Calculated properties

Q: What does a calculation of effective masses (r²SCAN on HSE06's structure, without spin-orbit coupling) give for Zn<sub>2</sub>InPN<sub>4</sub> (space group Pc, #7)?
A: The energy separation between the CBM and the opposite-spin conduction band edge is 0.00 eV, the interband spacing to the next-higher band at the electron band edge is 2.38 eV, the smallest energy separation to the next band among states near the valence band maximum is 0.26 eV, the smallest principal effective mass of holes is 0.78 m0, the hole effective mass in the heaviest direction is 1.94 m0 and the magnitude of the exchange splitting of the valence band edge is 0.00 eV.